Relaxed structures from a DFT study of interstitial Cu at the P core of the Lomer edge dislocation in InP (F-43m)

They can include metastable forms and reference structures, such as a clean host or a free molecule. Learned potentials proposed many of the starting structures, and made any amorphous part.

The defect in the dipole's cell (CuIn280P280, charge -1), relaxed in r2SCAN:
561
Lattice="20.6708 -20.9767 -2.0937 20.6722 20.9767 2.0832 0 0 16.707" pbc="T T T"
In 20.703 -18.756 -0.001
P 22.865 -17.258 -0.002
P 18.738 -17.194 0
In 21.27 -12.769 -0.001
In 25.398 -12.799 -0.003
In 17.205 -12.644 -0.001
In 13.129 -12.447 0
P 27.552 -11.351 -0.003
P 23.35 -11.257 -0.001
P 19.283 -11.203 -0.001
P 11.019 -11.092 0
P 15.229 -11.094 0
In 8.95 -6.92 0.005
In 13.091 -6.914 0.001
In 17.189 -6.829 0.001
In 21.204 -6.735 -0.001
In 25.363 -6.727 -0.002
In 29.589 -6.655 -0.003
In 33.79 -6.657 -0.002
P 11.017 -5.534 0.002
P 6.93 -5.438 0.008
P 15.11 -5.433 0.002
P 19.125 -5.226 0
P 23.237 -5.22 -0.001
P 27.418 -5.172 -0.001
P 35.962 -5.176 -0.003
P 31.689 -5.071 -0.003
In 9.659 -1.219 0.006
In 12.397 -1.225 0.003
In 1.565 -0.759 0.007
In 5.739 -0.836 0.018
In 16.323 -0.846 0.002
In 20.477 -0.762 0
In 24.687 -0.73 0
In 38.692 -0.731 -0.005
In 28.952 -0.647 -0.003
In 34.429 -0.649 -0.003
P 20.233 -20.203 2.087
In 23.129 -15.782 2.087
In 19.009 -15.732 2.088
P 25.281 -14.311 2.086
P 21.12 -14.244 2.09
P 17.116 -14.077 2.088
In 19.297 -9.751 2.085
In 27.55 -9.795 2.083
In 11.022 -9.693 2.09
In 15.216 -9.691 2.089
In 23.369 -9.75 2.085
P 8.92 -8.327 2.091
P 13.119 -8.32 2.09
P 17.27 -8.252 2.088
P 25.454 -8.251 2.086
P 21.313 -8.216 2.087
P 29.617 -8.213 2.084
In 11.02 -4.125 2.091
In 7.065 -4.014 2.092
In 14.983 -4.015 2.09
In 18.9 -3.762 2.088
In 23.017 -3.733 2.087
In 27.267 -3.655 2.087
In 36.11 -3.658 2.084
In 31.689 -3.512 2.085
P 9.07 -2.572 2.091
P 12.971 -2.579 2.09
P 5.254 -2.278 2.092
P 16.789 -2.279 2.089
P 20.879 -2.216 2.088
P 25.043 -2.202 2.088
P 38.338 -2.203 2.083
P 29.359 -2.106 2.085
P 34.02 -2.108 2.086
In 8.521 2.021 2.091
In 13.543 2.01 2.09
In 4.22 2.193 2.093
In 17.832 2.184 2.089
In 22.012 2.216 2.089
In 26.091 2.258 2.087
In 37.296 2.259 2.084
In 29.915 2.756 2.088
In 33.469 2.755 2.083
P 11.026 3.21 2.091
P 6.468 3.615 2.092
P 15.585 3.612 2.09
P 19.854 3.719 2.09
P 23.978 3.78 2.088
P 27.808 4.073 2.088
P 35.577 4.074 2.083
P 31.693 4.472 2.086
In 8.946 8.017 2.091
In 13.099 8.011 2.091
In 17.315 8.169 2.091
In 21.446 8.206 2.089
In 25.506 8.329 2.089
In 29.585 8.527 2.086
P 11.023 9.604 2.091
P 15.161 9.621 2.091
P 19.363 9.714 2.09
P 23.431 9.774 2.089
P 27.483 9.878 2.087
In 25.523 14.141 2.089
In 17.342 14.239 2.092
In 21.503 14.233 2.091
P 19.47 15.748 2.095
P 23.585 15.744 2.092
In 20.703 -18.761 4.174
P 22.871 -17.263 4.184
P 18.741 -17.195 4.178
In 21.265 -12.758 4.171
In 25.399 -12.792 4.168
In 17.204 -12.643 4.176
In 13.128 -12.447 4.179
P 23.349 -11.253 4.174
P 27.554 -11.347 4.172
P 19.278 -11.197 4.174
P 11.019 -11.092 4.181
P 15.228 -11.094 4.178
In 8.95 -6.92 4.177
In 13.091 -6.914 4.178
In 17.19 -6.83 4.176
In 21.204 -6.736 4.175
In 25.363 -6.728 4.174
In 29.589 -6.656 4.173
In 33.79 -6.658 4.173
P 11.017 -5.534 4.179
P 6.93 -5.439 4.175
P 15.11 -5.434 4.177
P 19.126 -5.226 4.177
P 23.237 -5.221 4.175
P 27.418 -5.173 4.175
P 35.962 -5.176 4.171
P 31.689 -5.071 4.173
In 9.659 -1.219 4.176
In 12.397 -1.225 4.178
In 1.565 -0.759 4.18
In 5.739 -0.835 4.165
In 16.323 -0.846 4.177
In 20.477 -0.762 4.176
In 24.687 -0.73 4.177
In 38.692 -0.731 4.171
In 28.952 -0.647 4.174
In 34.429 -0.649 4.174
P 7.944 0.627 4.177
P 14.111 0.616 4.177
P 3.765 0.742 4.19
P 18.289 0.74 4.177
P 22.482 0.773 4.177
P 26.689 0.844 4.175
P 36.696 0.845 4.173
P 30.575 1.377 4.177
P 32.808 1.376 4.171
In 11.028 4.811 4.175
In 6.662 5.119 4.172
In 15.39 5.105 4.177
In 19.59 5.192 4.178
In 23.705 5.24 4.176
In 27.696 5.506 4.176
In 35.688 5.507 4.171
In 31.694 5.823 4.174
P 8.926 6.447 4.179
P 13.125 6.443 4.178
P 17.435 6.662 4.179
P 21.599 6.733 4.177
P 25.597 6.898 4.177
P 29.589 7.137 4.175
P 33.797 7.14 4.173
In 11.021 11.172 4.177
In 15.159 11.172 4.179
In 19.341 11.216 4.177
In 23.414 11.219 4.177
In 27.496 11.28 4.175
P 17.256 12.717 4.178
P 25.441 12.72 4.176
P 13.095 12.762 4.179
P 21.397 12.753 4.177
In 19.691 17.242 4.178
In 23.813 17.214 4.176
P 21.836 18.762 4.177
In 23.123 -15.755 6.249
P 5.245 -2.295 6.236
In 4.25 2.224 6.246
P 20.218 -20.206 6.261
In 19.008 -15.731 6.264
P 25.283 -14.3 6.261
P 21.11 -14.23 6.262
P 17.115 -14.077 6.265
In 27.55 -9.795 6.26
In 11.018 -9.688 6.269
In 15.214 -9.689 6.267
In 19.295 -9.75 6.264
In 23.368 -9.749 6.263
P 8.915 -8.319 6.27
P 13.116 -8.318 6.268
P 17.268 -8.251 6.265
P 25.454 -8.25 6.263
P 21.312 -8.216 6.264
P 29.618 -8.213 6.261
In 11.017 -4.125 6.266
In 7.068 -4.021 6.258
In 14.984 -4.016 6.265
In 18.9 -3.762 6.265
In 23.016 -3.734 6.264
In 27.266 -3.656 6.263
In 36.104 -3.66 6.26
In 31.687 -3.513 6.262
P 9.066 -2.57 6.265
P 12.97 -2.581 6.265
P 16.789 -2.279 6.265
P 20.879 -2.216 6.265
P 25.043 -2.202 6.265
P 38.331 -2.206 6.257
P 29.358 -2.106 6.262
P 34.016 -2.109 6.262
In 8.541 2.026 6.252
In 13.549 2.008 6.265
In 17.833 2.184 6.265
In 22.012 2.216 6.266
In 26.091 2.258 6.264
In 37.296 2.259 6.26
In 29.915 2.756 6.265
In 33.47 2.754 6.259
P 11.033 3.214 6.264
P 6.49 3.627 6.272
P 15.587 3.613 6.266
P 19.854 3.719 6.266
P 23.978 3.78 6.264
P 27.808 4.074 6.265
P 35.578 4.073 6.259
P 31.694 4.472 6.262
In 8.95 8.024 6.261
In 13.099 8.01 6.266
In 17.315 8.169 6.267
In 21.446 8.206 6.265
In 25.506 8.329 6.265
In 29.584 8.527 6.263
P 11.027 9.608 6.266
P 15.161 9.621 6.268
P 19.363 9.714 6.265
P 23.431 9.774 6.266
P 27.483 9.878 6.263
In 25.523 14.141 6.262
In 17.341 14.239 6.265
In 21.503 14.233 6.263
P 19.47 15.748 6.261
P 23.585 15.744 6.259
P 35.958 -5.177 8.348
In 9.669 -1.216 8.344
In 1.517 -0.796 8.345
In 5.796 -0.844 8.257
In 38.677 -0.738 8.347
P 7.959 0.639 8.345
P 36.69 0.846 8.349
P 32.807 1.376 8.348
In 6.677 5.15 8.34
In 35.688 5.506 8.348
P 21.821 18.744 8.338
In 20.691 -18.774 8.352
P 18.74 -17.194 8.354
P 22.827 -17.218 8.351
In 21.266 -12.758 8.353
In 25.4 -12.79 8.351
In 17.204 -12.643 8.353
In 13.128 -12.446 8.356
P 23.35 -11.252 8.352
P 27.555 -11.346 8.35
P 19.279 -11.197 8.353
P 11.018 -11.092 8.357
P 15.227 -11.094 8.355
In 8.941 -6.913 8.358
In 13.086 -6.911 8.356
In 17.187 -6.829 8.354
In 21.203 -6.736 8.353
In 25.363 -6.728 8.351
In 29.588 -6.656 8.35
In 33.787 -6.659 8.35
P 11.011 -5.53 8.357
P 6.916 -5.425 8.356
P 15.107 -5.433 8.354
P 19.124 -5.226 8.354
P 23.236 -5.221 8.352
P 27.417 -5.173 8.352
P 31.688 -5.071 8.35
In 12.407 -1.228 8.353
In 16.326 -0.846 8.354
In 20.477 -0.762 8.353
In 24.687 -0.731 8.353
In 34.424 -0.65 8.35
In 28.951 -0.647 8.351
P 14.114 0.618 8.354
P 3.729 0.733 8.369
P 18.29 0.74 8.354
P 22.482 0.773 8.354
P 26.688 0.844 8.352
P 30.573 1.378 8.353
In 11.029 4.81 8.354
In 15.39 5.105 8.354
In 19.59 5.192 8.355
In 23.705 5.24 8.353
In 27.696 5.505 8.353
In 31.693 5.823 8.351
P 13.126 6.442 8.356
P 8.938 6.461 8.353
P 17.435 6.662 8.355
P 21.598 6.733 8.353
P 25.597 6.897 8.354
P 29.588 7.136 8.351
P 33.796 7.139 8.351
In 11.021 11.172 8.355
In 15.159 11.172 8.355
In 19.339 11.215 8.352
In 23.414 11.219 8.353
In 27.496 11.279 8.351
P 17.255 12.718 8.353
P 25.442 12.72 8.35
P 13.095 12.762 8.355
P 21.395 12.752 8.35
In 19.676 17.229 8.35
In 23.798 17.199 8.35
P 20.218 -20.206 10.443
In 19.008 -15.731 10.443
P 25.283 -14.3 10.441
P 21.11 -14.23 10.444
P 17.115 -14.077 10.441
In 27.55 -9.795 10.44
In 11.017 -9.688 10.444
In 15.213 -9.689 10.443
In 19.295 -9.75 10.442
In 23.368 -9.748 10.442
P 8.914 -8.319 10.445
P 13.116 -8.318 10.444
P 17.268 -8.251 10.442
P 25.453 -8.25 10.44
P 21.312 -8.216 10.441
P 29.617 -8.213 10.439
In 11.012 -4.122 10.444
In 7.1 -4.024 10.445
In 14.981 -4.016 10.443
In 18.898 -3.762 10.442
In 23.016 -3.734 10.441
In 27.265 -3.656 10.441
In 36.101 -3.662 10.438
In 31.685 -3.513 10.439
P 12.966 -2.58 10.444
P 9.069 -2.548 10.444
P 5.236 -2.274 10.445
P 16.786 -2.279 10.443
P 20.877 -2.216 10.441
P 25.042 -2.202 10.442
P 38.328 -2.207 10.436
P 29.357 -2.106 10.439
P 34.015 -2.109 10.439
Cu 4.166 -0.23 10.446
In 8.532 2.019 10.445
In 13.548 2.007 10.444
In 17.833 2.184 10.442
In 22.011 2.216 10.442
In 26.091 2.258 10.441
In 37.294 2.258 10.437
In 4.253 2.394 10.447
In 29.914 2.756 10.442
In 33.469 2.754 10.436
P 11.027 3.211 10.444
P 15.586 3.613 10.443
P 6.52 3.671 10.445
P 19.854 3.719 10.443
P 23.977 3.78 10.441
P 27.807 4.074 10.442
P 35.577 4.073 10.436
P 31.693 4.471 10.439
In 8.951 8.026 10.444
In 13.1 8.011 10.444
In 17.315 8.169 10.443
In 21.445 8.206 10.442
In 25.505 8.328 10.442
In 29.584 8.527 10.44
P 11.027 9.609 10.444
P 15.161 9.622 10.444
P 19.362 9.715 10.441
P 23.43 9.774 10.442
P 27.482 9.878 10.44
In 25.519 14.134 10.441
In 17.336 14.236 10.442
In 21.492 14.224 10.44
P 19.464 15.744 10.44
P 23.578 15.732 10.432
In 23.123 -15.755 10.453
In 20.703 -18.761 12.531
P 22.871 -17.263 12.519
P 18.741 -17.195 12.53
In 21.265 -12.758 12.535
In 25.399 -12.792 12.533
In 17.204 -12.643 12.53
In 13.127 -12.446 12.532
P 23.349 -11.253 12.53
P 27.554 -11.347 12.529
P 19.278 -11.197 12.531
P 11.018 -11.092 12.532
P 15.227 -11.094 12.531
In 8.941 -6.913 12.532
In 13.086 -6.911 12.531
In 17.188 -6.83 12.531
In 21.203 -6.736 12.53
In 25.362 -6.728 12.529
In 29.588 -6.656 12.528
In 33.787 -6.658 12.528
P 11.011 -5.53 12.532
P 6.916 -5.425 12.535
P 15.107 -5.433 12.532
P 19.124 -5.226 12.531
P 23.236 -5.221 12.529
P 27.417 -5.173 12.529
P 35.958 -5.177 12.527
P 31.688 -5.071 12.528
In 9.669 -1.216 12.544
In 12.407 -1.228 12.535
In 1.516 -0.796 12.549
In 16.326 -0.846 12.532
In 20.477 -0.762 12.53
In 24.687 -0.73 12.53
In 34.424 -0.65 12.527
In 38.678 -0.738 12.525
In 28.951 -0.647 12.528
P 7.96 0.639 12.544
P 14.114 0.618 12.533
P 3.728 0.733 12.524
P 18.29 0.741 12.53
P 22.482 0.773 12.531
P 26.688 0.844 12.529
P 36.69 0.846 12.526
P 30.573 1.378 12.53
P 32.806 1.376 12.525
In 11.029 4.81 12.535
In 15.39 5.105 12.532
In 19.59 5.192 12.532
In 23.705 5.241 12.53
In 27.695 5.505 12.53
In 35.687 5.506 12.525
In 31.693 5.823 12.527
P 13.126 6.442 12.532
P 8.938 6.461 12.537
P 17.435 6.662 12.532
P 21.598 6.734 12.53
P 25.597 6.898 12.531
P 29.588 7.136 12.528
P 33.796 7.139 12.527
In 11.021 11.172 12.534
In 15.158 11.172 12.533
In 19.337 11.214 12.531
In 23.412 11.217 12.531
In 27.495 11.278 12.529
P 17.254 12.717 12.532
P 25.44 12.718 12.529
P 13.094 12.762 12.533
P 21.393 12.751 12.531
In 19.67 17.224 12.531
In 23.793 17.168 12.529
P 21.823 18.732 12.53
In 5.797 -0.844 12.634
In 6.677 5.15 12.55
P 20.233 -20.203 14.618
In 23.129 -15.782 14.615
In 19.009 -15.732 14.619
P 25.281 -14.311 14.615
P 21.12 -14.244 14.616
P 17.116 -14.078 14.617
In 19.295 -9.751 14.62
In 27.55 -9.795 14.617
In 11.018 -9.688 14.619
In 15.214 -9.69 14.619
In 23.368 -9.749 14.619
P 8.915 -8.319 14.62
P 13.116 -8.318 14.619
P 17.268 -8.251 14.62
P 25.453 -8.251 14.617
P 21.312 -8.216 14.618
P 29.617 -8.213 14.616
In 11.017 -4.125 14.623
In 7.068 -4.021 14.633
In 14.983 -4.016 14.621
In 18.9 -3.762 14.619
In 23.016 -3.733 14.617
In 27.266 -3.655 14.617
In 36.104 -3.66 14.615
In 31.687 -3.513 14.616
P 9.066 -2.57 14.624
P 12.97 -2.581 14.623
P 16.789 -2.279 14.62
P 20.879 -2.216 14.618
P 25.043 -2.202 14.619
P 38.331 -2.206 14.615
P 29.358 -2.106 14.616
P 34.017 -2.108 14.616
In 8.542 2.026 14.637
In 13.549 2.008 14.623
In 4.25 2.224 14.647
In 17.833 2.184 14.619
In 22.012 2.216 14.619
In 26.091 2.258 14.618
In 37.297 2.258 14.614
In 29.915 2.756 14.619
In 33.47 2.754 14.613
P 11.033 3.214 14.624
P 6.49 3.627 14.618
P 15.587 3.613 14.62
P 19.854 3.719 14.62
P 23.977 3.78 14.618
P 27.808 4.073 14.619
P 35.578 4.073 14.613
P 31.693 4.471 14.616
In 8.95 8.024 14.628
In 13.099 8.01 14.622
In 17.315 8.169 14.621
In 21.445 8.206 14.619
In 25.505 8.328 14.619
In 29.583 8.527 14.616
P 11.026 9.608 14.623
P 15.161 9.621 14.622
P 19.362 9.715 14.62
P 23.43 9.774 14.62
P 27.482 9.878 14.618
In 25.519 14.134 14.618
In 17.336 14.236 14.622
In 21.492 14.224 14.621
P 19.464 15.744 14.623
P 23.578 15.732 14.626
P 5.245 -2.295 14.654
P 7.944 0.627 16.712
P 14.111 0.616 16.71
P 3.765 0.742 16.703
P 18.289 0.74 16.707
P 22.482 0.773 16.708
P 26.689 0.844 16.706
P 36.696 0.845 16.703
P 30.575 1.377 16.707
P 32.808 1.376 16.702
In 11.028 4.812 16.713
In 6.662 5.119 16.718
In 15.39 5.105 16.709
In 19.59 5.192 16.709
In 23.705 5.24 16.707
In 27.696 5.505 16.707
In 35.689 5.506 16.701
In 31.693 5.823 16.704
P 8.926 6.447 16.71
P 13.125 6.443 16.71
P 17.435 6.662 16.709
P 21.598 6.733 16.707
P 25.597 6.897 16.707
P 29.589 7.136 16.705
P 33.797 7.138 16.703
In 11.021 11.172 16.711
In 15.159 11.172 16.711
In 19.339 11.215 16.709
In 23.414 11.219 16.708
In 27.496 11.279 16.706
P 17.255 12.718 16.711
P 25.442 12.72 16.708
P 13.095 12.762 16.711
P 21.395 12.752 16.711
In 19.676 17.228 16.712
In 23.798 17.199 16.709
P 21.821 18.744 16.723
